Computed values

Crystal & Space group & Theory & Result \\
\hline
ordered In$_{0.5}$Ga$_{0.5}$S & #15 & r2SCAN+rVV10 shifted to the HSE06 gap & calculated absorption onset relative to the band gap 0.57 eV; E$_{onset}$ (direct absorption, α = 10/μm) 1.63 eV; linear absorption coefficient (direct transitions, 589 nm) 16 per μm; maximum theoretical PV efficiency for a 0.5-micrometer-thick absorber (direct absorption only) 17.7 % \\
ordered Ba$_{0.25}$Sr$_{0.75}$O & #221 & r²SCAN & energy separation ΔE to the next valence band 0.00 eV \\
Zr2Ti3In3 & Immm & r²SCAN & elastic constant C$_{11}$ 125 GPa; elastic constant C$_{12}$ 84.1 GPa; elastic constant C$_{13}$ 82.2 GPa; elastic constant C$_{22}$ 130 GPa; elastic constant C$_{23}$ 67.2 GPa; elastic constant C$_{33}$ 155 GPa \\
ZrNiPb & #216 & r²SCAN & energy separation ΔE to the next valence band 0.00 eV \\
Fe$_{7}$Co$_{2}$ & #164 & r²SCAN & closest Fe–Co contact distance 2.43 angstrom; nearest-neighbour Fe–Fe distance 2.43 angstrom \\
La$_{2}$RuPt$_{3}$Ga$_{4}$ & #115 & r²SCAN & Drude plasma frequency 3.81 eV; RMS Fermi velocity 4.70 ×10⁵ m/s; ρ·λ 17.1 ×10⁻¹⁶ Ω m²; ħω_p,min 2.78 eV; highest plasma frequency ω$_{p}$ in any direction 4.23 eV; resistivity scaling figure of merit ρλ for the best axis 13.7 ×10⁻¹⁶ Ω m² \\
La3BiSb2 & Immm & r2SCAN+rVV10 & mean atomic volume 35.3 Å3/atom \\
IrZn$_{4}$Ga & #15 & r²SCAN & mean atomic volume 14.5 Å3/atom \\
Hf$_{3}$SnO$_{8}$ & #3 & r²SCAN & per-atom electron population of the occupied O(2p) states 5.0; VBM-referenced center of mass of the occupied O 2p partial DOS -1.99 eV \\
Rb3Ag3MgCl8 & R-3m & r2SCAN+rVV10 shifted to the HSE06 gap & E$_{onset}$ (direct absorption, α = 1/μm) 5.17 eV; calculated absorption onset relative to the band gap 0.86 eV; E$_{onset}$ (direct absorption, α = 10/μm) 6.20 eV; linear absorption coefficient (direct transitions, 589 nm) 0.00 per μm; maximum theoretical PV efficiency for a 0.5-micrometer-thick absorber (direct absorption only) 0.0 % \\
Sc$_{2}$Se & #164 & r²SCAN & ε″ (interband, 0.5 eV) 40; ε″ (interband, 0.75 eV) 27; ε″ (interband, 1 eV) 24; ε″ (interband, 1.25 eV) 18; ε″ (interband, 1.5 eV) 12; ε″ (interband, 2 eV) 11 \\
Ca$_{2}$Fe$_{2}$N$_{3}$ & #12 & r²SCAN & electron effective mass along a direction 6° from [001] 1.3 m0; m$_{e}$*[010] 1.7 m0; electron mass in a direction 6° away from the perpendicular to the b–c plane 4.2 m0 \\